First-principles data

Formula & Symmetry & Case & measured & Method & Computed band gap [eV] \\
\hline
HfCu2In & - & (110) film, about 9 Å thick, with Au for the outermost Cu & - & HISS & 0.00 \\
HfGe$_2$BiO$_8$(100) surface & I$\bar{4}$m2 & 6.8 Å slab & - & mBEEF & 0.00 \\
Bi$_2$SbTe$_4$ & Imma & - & - & GGA-PBEsol & 0.00 \\
Sr$_2$SnI$_6$ & C2/m & 2D form, 1L & - & HISS+SOC & 3.24 \\
Be$_3$SeS$_2$ & C2/m & - & - & sX-LDA & 3.94 \\
Ta$_2$NbMo$_8$(001) surface & C2/m & 20.5 Å slab & - & GGA-PBEsol & 0.00 \\
ScNbC$_2$ & P6$_3$/mmc & - & - & r2SCAN+rVV10 & 0.00 \\
RbLiTeCl$_6$(11$\bar{2}$0) surface & P312 & 6.6 Å slab & - & r²SCAN & 1.81 \\
CoPdAu2Sn4 & C2/m & - & - & BLYP & 0.00 \\
Ga5PAs2Sb2 & I-4m2 & (100) surface, 6.2 Å film & - & GGA-PBEsol & 0.00 \\
SrTiO3 & P21/m & - & SrTiO3 (Pm-3m): band gap = 3.2 eV (bulk) & HSE & 5.84 \\
SnSi$_3$Ge$_4$C$_8$ & Fmm2 & - & - & GW (G0W0@PBE) & 2.19 \\
BaCaZn & - & (100) film, about 14 Å thick (on the ordered crystal's own axes), with Mg for the outermost Ca & - & r²SCAN & 0.00 \\
Rb$_2$NaIrCl$_6$ & P$\bar{3}$m1 & - & - & HSE & 3.68 \\
YTeBr & Pmmn & sheet, 2 layers & - & HSE06+D3 & 2.11 \\
Na$_2$LiTeF & P4/mmm & - & - & GGA-PBEsol & 2.27 \\